Computed values

Calculations on CHCO on Rh(100) with rev-vdW-DF2 yield a minimum adsorbate–surface C–Rh distance of 2.04 Å, a C–H bond length in the adsorbate of 1.10 Å, a length of the C–C bond in the adsorbed state of 1.46 Å and a C–O bond length in the adsorbate of 1.22 Å.